Simulation summary

vacancy-compensated Sc-doped HfO2 (monoclinic, P21/c) with 6.25% Sc on cation sites and 1.56% vacancies on O sites (+2% biaxial strain relative to the polar phase's (001) plane, lowest-energy orientation for this phase, one Hf30Sc2O63 SQS cell) was studied in r2SCAN meta-GGA (remark: not checked against measurements), where its short lattice constant of the pseudocubic cell equals 5.130 Å, its pseudocubic lattice parameter bpc, with apc ≤ bpc ≤ cpc equals 5.131 Å and its pseudocubic long-axis length equals 5.345 Å.

Within ωB97X-D3(BJ), gaseous SiHMe2Cl (name: chlorodimethylsilane) is found to have a zero point energy (ZPE) of 2.303 eV.

the gas-phase reaction ZnF2 → ZnF + F was studied in PBE0-D3(BJ), where its bond dissociation energy at 298 K (as an enthalpy) equals 482.8 kJ mol⁻¹ and its reaction entropy at 298 K and 1 bar equals 139 J/(mol K).

Within r2SCAN meta-GGA, an In atom (bonded to 5 O; 3.81 Å from the defect) at an O vacancy holding one H (charge +1; as H on metal; the missing O was bonded to 3 In and 1 Ga; nearest metals Ga at 2.0 Å, In at 2.3 Å, In at 2.4 Å, In at 2.5 Å and In at 2.9 Å) in amorphous 3:1:1 indium-gallium-zinc oxide (remark: not checked against measurements; a learned potential made the glass; without the cell's charged background, about 0.2 eV higher per unit of positive charge; with the core hole its sign may differ) is found to have an initial-state contribution to the In 1s binding energy shift from the average over In atoms in the defect-free film of 0.20 eV and an initial-state chemical shift of the In 1s XPS binding energy from the same atom's defect-free value of 0.11 eV.

An O atom (of a hydroxyl; neighbours Zn at 1.94 Å (which has 4 O), Zn at 2.11 Å (4 O), In at 2.30 Å (6 O); H at 0.975 Å; 0.98 Å from the defect) at interstitial H (charge +1; as a hydroxyl; nearest metals Zn at 2.3 Å, Zn at 2.5 Å, Zn at 2.5 Å, In at 2.6 Å and In at 2.7 Å) in amorphous 3:1:2 indium-gallium-zinc oxide was studied in r2SCAN meta-GGA (remark: not checked against measurements; a learned potential made the glass; without the cell's charged background, about 0.2 eV higher per unit of positive charge; with the core hole its sign may differ), where its initial-state contribution to the O 1s binding energy shift from the average over O atoms in the defect-free film equals 1.24 eV and its initial-state chemical shift of the O 1s XPS binding energy from the same atom's defect-free value equals 1.16 eV.

Within detailed balance with unit sticking on optB88-vdW//rev-vdW-DF2, Rh(acac)3 adsorbed on Si-terminated MnP-type RhSi(011) (axes b < a < c) (acac: acetylacetonate) (remark: the same calculation in rev-vdW-DF2 missed its lab check on binding energies) is found to have a log10 of the rate constant for desorption in s⁻¹ at 200 °C of 1.7, a log10 of the rate constant for desorption in s⁻¹ at 300 °C of 5.1 and a log10 of the rate constant for desorption in s⁻¹ at 400 °C of 7.5.

A Ga atom (bonded to 4 O; 3.69 Å from the defect) at an O vacancy (charge +2; the missing O was bonded to 2 Ga and 2 Zn; nearest metals Zn at 1.8 Å, Zn at 2.5 Å, Ga at 2.5 Å, Ga at 2.6 Å and Zn at 3.5 Å) in amorphous InGaZnO4 with a low mass density of 5.24 g cm⁻³ was studied in r2SCAN meta-GGA (remark: not checked against measurements; a learned potential made the glass; includes a lasting rearrangement of the glass; without the cell's charged background, about 0.2 eV higher per unit of positive charge; with the core hole its sign may differ), where its initial-state contribution to the Ga 1s binding energy shift from the average over Ga atoms in the defect-free film equals -0.13 eV and its initial-state chemical shift of the Ga 1s XPS binding energy from the same atom's defect-free value equals 0.20 eV.

Within collision-limit rate theory on PBE0-D3(BJ)//ωB97X-D3(BJ), the metathesis reaction TaBr5 + AlCl3 → TaBr4Cl + AlBrCl2 in the gas phase (remark: not checked against measurements; no saddle was found, and the real rate may be far lower) is found to have an upper bound on log10(k∞/cm³ molecule⁻¹ s⁻¹) at 100 °C of -9.7, an upper bound on log10(k∞/cm³ molecule⁻¹ s⁻¹) at 200 °C of -9.7, an upper bound on log10(k∞/cm³ molecule⁻¹ s⁻¹) at 300 °C of -9.6 and an upper bound on log10(k∞/cm³ molecule⁻¹ s⁻¹) at 400 °C of -9.6.

Within r2SCAN meta-GGA, an O dangling bond (backed by one Si) near the interface of SiO2 on Si0.75Ge0.25(001) strained to Si (5.3 Å into the amorphous SiO2 from interface 1, total charge 0, reaction: O-H + H′2 → O-H′ + HH′) (remark: one path at one site in one model; the products have a lower arrangement; the same calculation in HSE06 missed its lab check) is found to have a barrier height for the reverse reaction of 2.81 eV.

The reaction Si-O + NH3 → Si-NH2 + H-O of one molecule with one Si-O bond in BPSG with an atomic ratio B:P:Si = 3:2:14 (modeled as Si28B6P4O75) (minimum from a search over such bonds) was studied in PBE0-D3(BJ) on r²SCAN+rVV10 geometries (remark: the same calculation in r2SCAN+rVV10 missed its lab check on reaction energies; the glass is a bond-switching model), where its reaction energy relative to the gas-phase molecule and the pristine glass (negative = exothermic) equals -0.30 eV.

benzene adsorbed on bare β-Mo2N(001) (molecularly adsorbed at 0.69 per nm²) was studied in r²SCAN+rVV10 (remark: the surface is metastable, as it has a lower form), where its shortest adsorbate–surface C–Mo distance equals 2.23 Å and its largest-magnitude change in C-C bond length on adsorption (signed) equals 0.083 Å.

Within DFT-LDA, layered hexagonal (held flat) Al0.67Sc0.33N with B on 16.7% of the cation sites (clamped to the wurtzite phase's (0001) plane at -3% biaxial strain, one quasi-random Al24Sc16B8N48 cell) (remark: not checked against measurements) is found to have an energy difference from the wurtzite film, E − E_film(wurtzite) of 245.5 meV per formula unit.